Q: What does HSE06 give for the (100) surface of TaAsTe in Immm (5.4 Å film)?
A: The density of electronic states g(E) within roughly 0.2 eV on either side of the Fermi level is 0.378 states/eV per atom.

Task: estimate the TASK result for DyTlSe₂ in R3̄m, No. 166.
Answer: density of electronic states g(E) within roughly 0.2 eV on either side of the Fermi level 1.165 states/eV per atom, avg. Fermi velocity vF 0.583 10⁵ m/s, spin polarization ratio near the Fermi energy -98.32 % and maximum atom-resolved spin moment 4.736 Bohr magnetons

Task: estimate the LDA result for MnRhCoZn in F-43m.
Answer: density of electronic states g(E) within roughly 0.2 eV on either side of the Fermi level 1.029 states/eV per atom, avg. Fermi velocity vF 1.627 10⁵ m/s, spin polarization ratio near the Fermi energy 77.24 % and maximum atom-resolved spin moment 2.601 Bohr magnetons

Task: estimate the HSE06 result for a film with its surfaces parallel to the (100) planes of LaNiCuSi₂ (≈8-Å-thick layer with the outermost Cu substituted by Au, indices in the ordered crystal's lattice basis).
Answer: density of electronic states g(E) within roughly 0.2 eV on either side of the Fermi level 0.441 states/eV per atom